Computed values

At the MS-B86bl level, neutral Al on the Ge site ($\mathrm{Al_{Ge}}$) in Fe$_2$AlGe [P4/mmm, no. 123] (relative to the pure elements, supercell of 32 atoms) (remark: doubtful: it includes the strain energy of another functional's geometry) shows a formation energy of -0.43 eV.
At the GGA-PBEsol level, a neutral native Y interstitial ($\mathrm{Y_{i}}$) in Y$_8$Ge$_3$TeSe$_4$ [R-3m, no. 166] (relative to the pure elements, supercell of 32 atoms) shows a formation energy of 4.24 eV.
At the rVV10 level, a neutral Sn-site vacancy ($\mathrm{V_{Sn}}$) (site 5 of 5) in Mg$_3$Sn$_5$O$_8$ [Pm, no. 6] (relative to the pure elements, supercell of 32 atoms) shows a formation energy of 2.19 eV.
At the GGA-PBEsol level, a neutral Ga-site vacancy ($\mathrm{V_{Ga}}$) (next to 2 As, 1 P and 1 Sb) in Ga$_4$PAs$_2$Sb [Amm2, no. 38] (relative to the pure elements, supercell of 32 atoms) shows a formation energy of 2.26 eV.
At the HSE06 hybrid DFT level, a neutral Rh-site vacancy ($\mathrm{V_{Rh}}$) (5-fold site) in LaRh$_2$P$_2$ [I4/mmm, no. 139] (relative to the pure elements, supercell of 30 atoms) (remark: doubtful: it includes the strain energy of another functional's geometry) shows a formation energy of 2.89 eV.
At the PET-MAD-S 1.6 (machine-learned potential) level, a neutral Te-site vacancy ($\mathrm{V_{Te}}$) (next to 4 Ge and 2 Sn) in SnGe$_3$SeTe$_3$ [Cm, no. 8] (relative to the pure elements, supercell of 48 atoms) shows a formation energy of 1.78 eV.
According to HSE06 hybrid DFT, a neutral Ta vacancy (next to 4 Al, 4 Ru and 4 Ta) in Ta3Ru2Al [P4/mmm] (24-atom cell, from the pure elements) (remark: doubtful: it includes the strain energy of another functional's geometry) has a formation energy of 2.51 eV.
At the HSE06+D3(BJ) level, a neutral La interstitial in La2H2Cl3I [P3m1] (32-atom cell, from the pure elements) (remark: doubtful: it includes the strain energy of another functional's geometry) shows a formation energy of 1.59 eV.
According to r2SCAN+D4, a neutral Se vacancy (4-fold site) in K2Se5 [C2/m] (28-atom cell, K-rich) has a formation energy of 0.18 eV.
According to HSE06 hybrid DFT, a neutral Zn vacancy (site 3 of 4) in Mg3IrZn8 [Cm] (36-atom cell, from the pure elements) (remark: doubtful: it includes the strain energy of another functional's geometry) has a formation energy of -0.07 eV.
At the DFT-LDA level, a neutral Pd-site vacancy ($\mathrm{V_{Pd}}$) in Sr$_2$Pd$_4$Zn$_5$ [Fmmm, no. 69] (relative to the pure elements, supercell of 33 atoms) (remark: doubtful: it includes the strain energy of another functional's geometry) shows a formation energy of 2.02 eV.
At the HSE06 hybrid DFT level, neutral Cu on the Ni site ($\mathrm{Cu_{Ni}}$) in Pt$_2$NiCu$_5$ [Pbam, no. 55] (relative to the pure elements, supercell of 32 atoms) (remark: doubtful: it includes the strain energy of another functional's geometry) shows a formation energy of -0.40 eV.
At the GGA-PBEsol level, a neutral Ir-site vacancy ($\mathrm{V_{Ir}}$) (site 4 of 5) in ScHf$_3$Ir$_{12}$ [P4/mmm, no. 123] (relative to the pure elements, supercell of 32 atoms) (remark: doubtful) shows a formation energy of 2.50 eV.
According to PET-OMat-S (machine-learned potential), a neutral Rh vacancy in Hf4RhAu [P4/mmm] (24-atom cell, from the pure elements) has a formation energy of 2.51 eV.
According to vdW-DF3-opt1, neutral Ta on the Mo site ($\mathrm{Ta_{Mo}}$) (site 1 of 4) in TaMo$_{15}$ [Pm-3m, no. 221] (in the tantalum-rich limit, using a cell of 32 atoms) (remark: doubtful: it includes the strain energy of another functional's geometry) has a formation energy of -0.59 eV.
According to MACE-MPA-0 (machine-learned potential), neutral In on the Ca site ($\mathrm{In_{Ca}}$) in CaIn$_2$TiO$_6$ [R3, no. 146] (relative to the pure elements, supercell of 40 atoms) has a formation energy of 3.52 eV.
According to r2SCAN meta-GGA, a neutral vanadium-site vacancy ($\mathrm{v_{V}}$) in TiAlV$_2$C$_4$ [P-1, no. 2] (relative to the pure elements, supercell of 32 atoms) has a formation energy of 7.07 eV.
At the GGA-PBEsol level, a neutral Ru vacancy in NbRuRhPt [Pmmm] (32-atom cell, from the pure elements) shows a formation energy of 2.00 eV.
According to rev-vdW-DF2, a neutral Au-site vacancy ($\mathrm{V_{Au}}$) in AgAuS [P2$_1$/m, no. 11] (relative to the pure elements, supercell of 36 atoms) (remark: doubtful: it includes the strain energy of another functional's geometry) has a formation energy of 0.72 eV.
According to revTPSS, a neutral Zn-site vacancy ($\mathrm{V_{Zn}}$) in ZnN$_2$O$_6$ [Pa-3, no. 205] (relative to the pure elements, supercell of 36 atoms) (remark: doubtful: it includes the strain energy of another functional's geometry) has a formation energy of 5.42 eV.
According to r2SCAN+SOC, a neutral Hf-site vacancy ($\mathrm{V_{Hf}}$) in Hf$_2$TaPt$_9$ [P4/mmm, no. 123] (relative to the pure elements, supercell of 24 atoms) (remark: doubtful: it includes the strain energy of another functional's geometry) has a formation energy of 3.20 eV.
According to BEEF-vdW, a neutral Rb-site vacancy ($\mathrm{V_{Rb}}$) (site 2 of 2) in Rb$_2$Li$_4$SbBi [Pmm2, no. 25] (relative to the pure elements, supercell of 32 atoms) (remark: doubtful: it includes the strain energy of another functional's geometry) has a formation energy of 1.46 eV.
At the GGA-PBEsol level, a neutral Ti vacancy (next to 2 C and 4 N) in HfTi3C2N2 [Pmmm] (32-atom cell, from the pure elements) shows a formation energy of 5.43 eV.
According to r2SCAN+SOC, a neutral Sc-site vacancy ($\mathrm{V_{Sc}}$) in ScRhCu$_2$ [P4/mmm, no. 123] (relative to the pure elements, supercell of 32 atoms) (remark: doubtful: it includes the strain energy of another functional's geometry) has a formation energy of 3.27 eV.